Simulation summary

With HSE06 on r²SCAN+rVV10 geometries, we obtain for wz-ZnS with a cation-site Mg concentration of 16.7% (0 GPa, one Zn$_{40}$Mg$_8$S$_{48}$ quasirandom supercell, lowest of the unconstrained ferroelectric switching paths found, 48 formula units) (remark: not checked against measurements) a polarization switching barrier of 66.9 meV per formula unit.
Calculations on hexagonal ZnO (P63mc) in which S substitutes for 1.39% of the O (dopant concentration 5.9×10²⁰ cm⁻³) (regularly spaced neutral dopants, constrained to the pristine r2SCAN cell, no SO coupling) with DFT (r2SCAN) (remark: not checked against measurements) yield a free-carrier-to-dopant ratio n$_{free}$/N$_{dop}$ (carriers in host bands) of 0.00.
Calculations on the gas-phase dissociative ionization e⁻ + MnCp(CO)(PF3) → Mn(CO)(PF3) + Cp⁺ + 2 e⁻ with B2GP-PLYP-D3(BJ)//ωB97X-D3(BJ) (remark: not checked against measurements; a ground state's spin is unsure; spin-contaminated) yield a thermochemical threshold E$_{th}$(0 K) of 12.23 eV.
With PBEsol (partly with r²SCAN force constants) + T-matrix and Boltzmann transport, we obtain for arsenic at the oxygen position in monoclinic HfO$_2$ in P2$_1$/c (O site with CN = 3, charge q = +1, As off-site after optimization, akin to a close interstitial–vacancy pair, carrier scattering excluded, defect conc. 1E20/cm³) (remark: the same calculation in r2SCAN missed its lab check on dopants that give free carriers; the defect's scattering is probably a little low; the host's anharmonic force constants fit less well than usual) an average rate of phonon scattering by defects at 1.5 THz of 58 ns⁻¹, an average rate of phonon scattering by defects at 2 THz of 89 ns⁻¹, an average rate of phonon scattering by defects at 3 THz of 94 ns⁻¹, an average rate of phonon scattering by defects at 4 THz of 92 ns⁻¹, an average rate of phonon scattering by defects at 6 THz of 130 ns⁻¹ and an average rate of phonon scattering by defects at 8 THz of 130 ns⁻¹.